At the r²SCAN on r²SCAN+rVV10 geometries level, a C atom (bonded to H, O and C) of intact adsorbed benzaldehyde on dried a-SiO2 with strained, exposed Si atoms and 1.4 free OH groups per nm² (adsorbate coverage of 0.69 per nm²) (remark: one small patch, and a learned potential made the glass; the surface is metastable, as it has a lower form; at best metastable, as a reacted form is lower; less sure, as electrons probably drifted into a level that the hole pulls down) shows a Q_Bader of C (final state, incl. core-hole charge) of -0.28 e and a Bader electrons gained by the adsorbate upon core-hole creation (overestimates the charge transfer) of 0.27. According to r²SCAN on r²SCAN+rVV10 geometries, a C atom (bonded to 3 H and C; one of 2 alike) of intact adsorbed acetone on bare Si(100) slab with p(2×2) dimer buckling (adsorbate coverage of 0.85 per nm²) has a Bader effective charge of carbon in the ground state of -0.06 e, a Q_Bader of C (final state, incl. core-hole charge) of -1.11 e and a Bader electrons gained by the adsorbate upon core-hole creation (overestimates the charge transfer) of 0.26. According to r²SCAN on r²SCAN+rVV10 geometries, a C atom (in C4H10O3P; bonded to 2 H and 2 C; one of 2 alike) of reacted BuPO3H2 (split into C4H10O3P (on Hf) and H (on O)) on surface-hydroxylated m-HfO2(-111) (2.3 OH_t and 2.3 OH_br per nm²) (adsorbate coverage of 0.76 per nm²) (remark: other products may be lower) has a Bader effective charge of carbon in the ground state of 0.08 e, a Q_Bader of C (final state, incl. core-hole charge) of -1.05 e, a Bader electrons gained by the adsorbate upon core-hole creation (overestimates the charge transfer) of 0.08 and a difference between the highest and lowest initial-state C 1s shifts of like atoms of 0.27 eV. According to r²SCAN on r²SCAN+rVV10 geometries, a C atom (bonded to H and 2 C, and to W of the surface) of intact adsorbed Ru(EtCp)2 on bare W(110) surface (adsorbate coverage of 0.88 per nm²) (remark: partly dissociated, with a bond stretched by over 18%) has a Bader effective charge of carbon in the ground state of -0.23 e, a Q_Bader of C (final state, incl. core-hole charge) of -1.29 e and a Bader electrons gained by the adsorbate upon core-hole creation (overestimates the charge transfer) of 0.80. According to r²SCAN on r²SCAN+rVV10 geometries, a C atom (bonded to 2 O and C) of intact adsorbed acetic acid on (110) surface of molybdenum with a 2×1 superstructure of oxygen in threefold hollows at half-monolayer coverage (adsorbate coverage of 0.89 per nm²) has a Bader effective charge of carbon in the ground state of 1.56 e, a Q_Bader of C (final state, incl. core-hole charge) of 0.32 e and a Bader electrons gained by the adsorbate upon core-hole creation (overestimates the charge transfer) of 1.03. According to r²SCAN on r²SCAN+rVV10 geometries, a C atom (bonded to 2 H, C and Ru; one of 2 alike) of intact adsorbed tricarbonyl(2,3-dimethylbutadiene)ruthenium on bare Ru(0001) surface (adsorbate coverage of 0.99 per nm²) (remark: at best metastable, as a reacted form is lower) has a Bader effective charge of carbon in the ground state of -0.18 e. According to r²SCAN on r²SCAN+rVV10 geometries, a C atom (in C2H5Zn; bonded to 3 H and C) of the adsorbed product of the step O-H* + ZnEt2 → O-ZnEt* + C2H6 on hydroxylated α-Al2O3(0001), with 15.3 bridging OH per nm² (coverage 0.73 per nm²) (remark: the product may have lower forms) has a Bader effective charge of carbon in the ground state of -0.03 e, a Q_Bader of C (final state, incl. core-hole charge) of -1.06 e and a Bader electrons gained by the adsorbate upon core-hole creation (overestimates the charge transfer) of 0.10. At the r²SCAN on r²SCAN+rVV10 geometries level, a C atom (bonded to 2 H and 2 C) of intact adsorbed CpH on bare NiAl(110) (coverage 1.08 per nm²) shows a Bader effective charge of carbon in the ground state of -0.05 e, a Q_Bader of C (final state, incl. core-hole charge) of -1.10 e and a Bader electrons gained by the adsorbate upon core-hole creation (overestimates the charge transfer) of 0.72. According to r²SCAN on r²SCAN+rVV10 geometries, a C atom (in CH3N; bonded to 3 H and N) of the adsorbed product of the step NMe2* → NMe* + CH3* (earlier: NMe2 is adsorbed alone) on bare Ir(111) surface (adsorbate coverage of 0.98 per nm²) (remark: the product may have lower forms) has a Bader effective charge of carbon in the ground state of 0.33 e, a Q_Bader of C (final state, incl. core-hole charge) of -0.75 e and a Bader electrons gained by the adsorbate upon core-hole creation (overestimates the charge transfer) of 0.61. At the r²SCAN on r²SCAN+rVV10 geometries level, a C atom (bonded to H, N and 2 C) of gaseous isopropylamine (iPrNH2) (molecule in vacuo) shows a Bader effective charge of carbon in the ground state of 0.40 e and a Q_Bader of C (final state, incl. core-hole charge) of -0.74 e. At the r²SCAN on r²SCAN+rVV10 geometries level, a C atom (in C9H17HfN2; bonded to H, 2 C and Hf; one of 5 alike) of the adsorbed product of the step N-H* + HfCp(NMe2)3 → N-Hf(C5H5)(NMe2)2* + HNMe2 on Si3N4(0001) (β phase, NH2: 6.0 nm⁻², NH: 6.0 nm⁻²) (adsorbate coverage of 0.67 per nm²) (remark: the product may have lower forms) shows a Bader effective charge of carbon in the ground state of -0.19 e, a Q_Bader of C (final state, incl. core-hole charge) of -1.28 e, a Bader electrons gained by the adsorbate upon core-hole creation (overestimates the charge transfer) of 0.14 and a difference between the highest and lowest initial-state C 1s shifts of like atoms of 0.15 eV. At the r²SCAN on r²SCAN+rVV10 geometries level, a C atom (in C10H8Co; bonded to H, 2 C and Co; one of 8 alike) of reacted CoCp2 (split into C10H8Co (on Co) and 2 × H (on Co)) on bare Co(0001) surface (adsorbate coverage of 1.19 per nm²) (remark: other products may be lower) shows a Bader effective charge of carbon in the ground state of -0.14 e, a Q_Bader of C (final state, incl. core-hole charge) of -1.23 e, a Bader electrons gained by the adsorbate upon core-hole creation (overestimates the charge transfer) of 0.89 and a difference between the highest and lowest initial-state C 1s shifts of like atoms of 0.24 eV. At the r2SCAN meta-GGA level, a pair made of a phosphorus-on-silicon substitution and a boron-on-silicon substitution (PSi–BSi) in 4H-silicon carbide (P6_3mc, #186) (4H polytype, charge 0, on the Si site with 4 C at 1.89 to 1.90 Å and the Si site with 4 C at 1.88 to 1.89 Å) shows a Bader charge on a single C atom at 1.0 Å from the defect centre of -2.28 e, a Bader charge on a single C atom at 2.0 Å from the defect centre of -2.60 e, a mean Bader charge per atom for 2 C atoms lying 2.4 Å from the defect center of -2.48 e, a mean Bader charge per atom for 3 Si atoms lying 2.6 Å from the defect center of 2.71 e, a mean Bader charge per atom for 2 C atoms lying 2.9 Å from the defect center of -2.58 e and a Bader charge on a single C atom at 3.2 Å from the defect centre of -2.46 e.